Simulation summary

crystal & symmetry & case & theory & strain normal to the (11-20) plane [%] \\
\hline
trigonal TiPt$_3$SSe$_7$ & P3m1 & +2.4% equibiaxial strain in (11$\bar{2}$0) & PBE+D3(BJ) & -1.211 \\
Mn6SnBi & P-6m2 & -1% biaxial strain in the (11-20) plane & GGA-PBE & 0.825 \\
YGa2Al3N6 & P3m1 & +1% biaxial strain in the (11-20) plane & GGA-PBE & -0.604 \\
trigonal Co$_3$Ni$_4$Ge$_4$ & P3m1 & +1% equibiaxial strain in (11$\bar{2}$0) & GGA-PBEsol & -0.961 \\
18H-SiC & P3m1 & -2% biaxial strain in the (11-20) plane & GGA-PBEsol & 0.798 \\
hexagonal HfNi$_2$Sb & P6$_3$/mmc & +3% equibiaxial strain in (11$\bar{2}$0) & GGA-PBE & -3.019 \\
trigonal ordered Mg$_{0.25}$Zn$_{0.75}$O & P3m1 & -1.2% equibiaxial strain in (11$\bar{2}$0) & GGA-PBEsol & 1.363 \\
Cs4PbCl6 & R-3c & -2.4% biaxial strain in the (11-20) plane & GGA-PBE & 2.299 \\
hexagonal HfRuP & P$\bar{6}$2m & -1% equibiaxial strain in (11$\bar{2}$0) & GGA-PBEsol & 0.905 \\
trigonal ordered Al$_{0.5}$Ga$_{0.5}$N & P3m1 & -3% equibiaxial strain in (11$\bar{2}$0) & r²SCAN & 2.166 \\
CdZnSeTe & P3m1 & +0.75% biaxial strain in the (11-20) plane & GGA-PBE & -0.630 \\
VNb5N6 & P-6m2 & +1% biaxial strain in the (11-20) plane & GGA-PBE & -0.642 \\
Al2CS & P3m1 & -2.4% biaxial strain in the (11-20) plane & GGA-PBEsol & 1.305 \\
TiSiC2 & P63mc & -1.6% biaxial strain in the (11-20) plane & GGA-PBE & 1.095 \\
trigonal CoZnTe$_2$ & P3m1 & -1.5% equibiaxial strain in (11$\bar{2}$0) & GGA-PBE & 1.359 \\
trigonal Ta$_2$Nb$_3$MoC$_6$ & P3m1 & -2% equibiaxial strain in (11$\bar{2}$0) & GGA-PBEsol & 1.274 \\
hcp gold & - & -0.8% equibiaxial strain in (11$\bar{2}$0) & GGA-PBE & 1.510 \\
rhombohedral YLuO$_3$ & R32 & +1% equibiaxial strain in (11$\bar{2}$0) & GGA-PBE & -0.840 \\
CuPt-ordered GaP$_{0.5}$As$_{0.5}$ & - & +1.5% equibiaxial strain in (11$\bar{2}$0) & GGA-PBEsol & -0.757 \\
In3GaAl2N6 & P3m1 & +1.2% biaxial strain in the (11-20) plane & GGA-PBEsol & -0.890 \\
CaCu5-type LaCo5 & P6/mmm & -0.8% biaxial strain in the (11-20) plane & GGA-PBEsol & 1.126 \\
NiAs-type molybdenum mononitride & - & +1.6% equibiaxial strain in (11$\bar{2}$0) & GGA-PBEsol & -1.126 \\
trigonal Ti$_3$GeO$_8$ & P3m1 & +2% equibiaxial strain in (11$\bar{2}$0) & GGA-PBEsol & -2.678 \\
Sc2Ge2Te5 & P-3m1 & +1% biaxial strain in the (11-20) plane & r2SCAN+rVV10 & -0.424 \\